Compound & Symmetry & Case & Theory & Remark & Result \\
\hline
SnSi2O6 & C2 & neutral Sn vacancy, 36-atom cell & r²SCANh & - & computed HOMO-LUMO gap 2.826 eV; net magnetic moment of the simulation cell (spin only) 4 Bohr magnetons; largest on-site spin moment 0.739 Bohr magnetons \\
ZnPb2SnO5 & P3m1 & N substituting for O (site 2 of 5), 1 in 20 & LDA & doubtful: the moment doesn't fit the electron count, so bands are partly filled on this k-mesh & computed HOMO-LUMO gap 0.000 eV \\
SnTi2S6 & P-3m1 & Bi substituting for S (site 1 of 3), 4.17% Bi & PBE0 & doubtful: the step to a band edge, which was taken from another method's bands, may not hold here & computed HOMO-LUMO gap 0.000 eV \\
Si4N4SO & Cm & neutral N vacancy (site 2 of 2), 30-atom cell & HSE06@PBE & doubtful & computed HOMO-LUMO gap 1.001 eV; net magnetic moment of the simulation cell (spin only) 0.999 Bohr magnetons \\
Si$_3$Ge$_5$ & #111 & V$_{\mathrm{Ge}}^{0}$ (next to 4 Ge), -1% biaxial strain in the (001) plane, 32-atom supercell & GGA-PBE & - & computed HOMO-LUMO gap 0.000 eV \\
Sb$_2$STe$_2$ & #156 & - & HSE & - & computed HOMO-LUMO gap 0.123 eV \\
Hf$_2$SnSe$_6$ & #164 & P$_{\mathrm{Se}}$ (site 1 of 3), 1/24 substitution & LDA & - & computed HOMO-LUMO gap 0.000 eV \\
In2GaPAs2 & P3m1 & Si substituting for In (next to 3 As and 1 P), 1 in 8 & GGA-PBE & - & computed HOMO-LUMO gap 0.000 eV \\
SnSiGe2 & P-4m2 & Sb substituting for Sn, 25% Sb & PBE+D3 & - & computed HOMO-LUMO gap 0.000 eV \\
BaSrAl$_2$As$_2$ & #6 & V$_{\mathrm{Ba}}^{0}$, supercell of 24 atoms & GGA-PBEsol & - & computed HOMO-LUMO gap 0.000 eV \\
GeSi$_4$ & #160 & V$_{\mathrm{Si}}^{0}$ (site 1 of 8), supercell of 40 atoms & SCAN & - & computed HOMO-LUMO gap 0.000 eV \\
CuAu-type InGaAs$_2$ & - & Cd$_{\mathrm{Ga}}$, 1/8 substitution & GGA-PBEsol & - & computed HOMO-LUMO gap 0.000 eV \\
In$_2$AlSb$_3$ & #119 & - & GGA-PBE & - & computed HOMO-LUMO gap 0.195 eV \\
TaBGe$_2$ & #156 & P$_{\mathrm{Ge}}$ (7-fold site), 1/18 substitution & LAK & - & computed HOMO-LUMO gap 0.000 eV \\
Cd$_4$Hg$_2$S$_3$Se$_3$ & #156 & - & PBE+D3(BJ) & - & computed HOMO-LUMO gap 0.082 eV \\
HfSnPtSe$_6$ & #156 & Sn$_{\mathrm{Se}}^{0}$ (site 5 of 6), supercell of 36 atoms & HSE & doubtful: the step to a band edge, which was taken from another method's bands, may not hold here & computed HOMO-LUMO gap 0.000 eV \\